DFT results

Sc4YMgSe8 [R3m, #160], neutral selenium vacancy (next to 4 Sc), simulation box of 28 atoms | optB88-vdW | average DOS within approximately ±0.4 eV of the Fermi level: 0.643 states/eV per atom
Ni5Rh2Ir [I4/mmm, #139] | r2SCAN+rVV10 | average DOS within approximately ±0.4 eV of the Fermi level: 1.181 states/eV per atom | spin polarisation near the Fermi level: -42.04 % | highest spin magnetic moment among all atomic sites: 0.988 μB
ZnCoSrP [P4/nmm, #129] | GGA-PBEsol | average DOS within approximately ±0.4 eV of the Fermi level: 0.618 states/eV per atom | spin polarisation near the Fermi level: 10.82 % | highest spin magnetic moment among all atomic sites: 0.279 μB
AlNb4C3 MAX phase, cadmium on the niobium site (3-fold site), x_Cd = 12.5% | r²SCAN | average DOS within approximately ±0.4 eV of the Fermi level: 0.301 states/eV per atom
Ti5Hf3Si8 [Pm, #6], aluminum on the silicon site (site 7 of 8), x_Al = 12.5% | GGA-PBEsol | average DOS within approximately ±0.4 eV of the Fermi level: 0.413 states/eV per atom
Mo5W7 [Cmmm, #65], neutral antisite molybdenum on the tungsten sublattice (site 2 of 3), simulation box of 24 atoms | GGA-PBEsol | average DOS within approximately ±0.4 eV of the Fermi level: 0.570 states/eV per atom
Cu4AuZr [F-43m, #216], neutral zirconium vacancy, simulation box of 24 atoms | HSE | average DOS within approximately ±0.4 eV of the Fermi level: 0.331 states/eV per atom
Ta5VCrGa [Pmm2] | GGA-PBEsol | average DOS within approximately ±0.4 eV of the Fermi level: 0.873 states/eV per atom | spin polarisation near the Fermi level: -8.22 % | polycrystalline shear modulus in the Voigt-Reuss-Hill approximation: 89.62 GPa | Young's modulus (Voigt–Reuss–Hill average): 233.5 GPa | highest Gamma-point phonon wavenumber of the calculated cell: 300.4 cm⁻¹ | highest spin magnetic moment among all atomic sites: 0.980 μB
Ag5PdBa6 [C2/m, #12], neutral interstitial palladium, simulation box of 36 atoms | GGA-PBEsol | average DOS within approximately ±0.4 eV of the Fermi level: 0.700 states/eV per atom
Sn2Si5C2Ge5 [P1], neutral Ge-on-Sn antisite (next to 4 Ge), 28-atom cell | HSE | average DOS within approximately ±0.4 eV of the Fermi level: 0.082 states/eV per atom
VTl2ClF5 [I4mm, #107] | GGA-PBEsol | average DOS within approximately ±0.4 eV of the Fermi level: 0.421 states/eV per atom | spin polarisation near the Fermi level: 98.67 % | highest spin magnetic moment among all atomic sites: 0.949 μB
Cu4GaP10 [R3m] | DFT-LDA | average DOS within approximately ±0.4 eV of the Fermi level: 0.336 states/eV per atom
Sn3InLa3 [P-1, #2], neutral lanthanum vacancy (8-fold site), simulation box of 28 atoms | r2SCAN+SOC | average DOS within approximately ±0.4 eV of the Fermi level: 0.606 states/eV per atom
Sn4Pd2Sb [R-3m, #166] | HISS | average DOS within approximately ±0.4 eV of the Fermi level: 0.394 states/eV per atom
C14 Os2Yb, tantalum on the ytterbium site, 1 out of 12 | r2SCAN+SOC | average DOS within approximately ±0.4 eV of the Fermi level: 2.955 states/eV per atom
Mo3ZrS7Cl [P1, #1], long dopant–dopant distance | HSE06+D3(BJ) | average DOS within approximately ±0.4 eV of the Fermi level: 0.208 states/eV per atom
ZnAu2Mg4 [R-3m, #166], neutral antisite gold on the magnesium sublattice (11-fold site), simulation box of 28 atoms | r²SCAN | average DOS within approximately ±0.4 eV of the Fermi level: 0.296 states/eV per atom
Al3RuTa2 [P63/mmc, #194] | DFT-LDA | average DOS within approximately ±0.4 eV of the Fermi level: 0.650 states/eV per atom
PdCu2SiTe4 [I-42m, #121], neutral antisite copper on the silicon sublattice, simulation box of 32 atoms | TM | average DOS within approximately ±0.4 eV of the Fermi level: 0.591 states/eV per atom
Cu3AsS4 [I-42m, #121], cadmium on the arsenic site, 1 out of 4 | optB88-vdW | average DOS within approximately ±0.4 eV of the Fermi level: 0.462 states/eV per atom
TiNb2C3 [C2/m, #12], neutral carbon vacancy (site 1 of 2), simulation box of 36 atoms | TM | average DOS within approximately ±0.4 eV of the Fermi level: 0.310 states/eV per atom
Sn3RhLa [I4mm, #107], neutral tin vacancy (9-fold site), simulation box of 25 atoms | HSE | average DOS within approximately ±0.4 eV of the Fermi level: 0.304 states/eV per atom
Pd3Si [I-4] | HSE | average DOS within approximately ±0.4 eV of the Fermi level: 0.311 states/eV per atom
In2CoZr6 [P-62m, #189] | r²SCAN | average DOS within approximately ±0.4 eV of the Fermi level: 1.071 states/eV per atom
TiHfAsP [P-6m2, #187], silicon on the arsenic site (next to 6 Hf), x_Si = 12.5% | TASK | average DOS within approximately ±0.4 eV of the Fermi level: 0.342 states/eV per atom
SnZrS4 [P1, #1], tantalum on the tin site (site 1 of 2), 1 out of 4 | rVV10 | average DOS within approximately ±0.4 eV of the Fermi level: 0.133 states/eV per atom
SrCaNiZn [R3m], neutral Zn vacancy, 28-atom cell | r²SCAN | average DOS within approximately ±0.4 eV of the Fermi level: 0.643 states/eV per atom
In3Hf12Mg [P4/mmm, #123], zirconium on the hafnium site (site 4 of 5), x_Zr = 8.33% | HSE03 | average DOS within approximately ±0.4 eV of the Fermi level: 0.738 states/eV per atom
YMgO4 [Cm, #8] | r²SCAN (remark: doubtful: the average over energy may be far from the value at the Fermi level itself, and can even change the other way) | average DOS within approximately ±0.4 eV of the Fermi level: 0.669 states/eV per atom
Nb5Si3 [Fmmm, #69] | optB88-vdW | average DOS within approximately ±0.4 eV of the Fermi level: 0.430 states/eV per atom
Zr8C4O3 [C2/m, #12] | SG4 | average DOS within approximately ±0.4 eV of the Fermi level: 0.347 states/eV per atom
C15 Laves phase V2Ta, calcium on the tantalum site, 1 out of 8 | r2SCAN+SOC | average DOS within approximately ±0.4 eV of the Fermi level: 1.268 states/eV per atom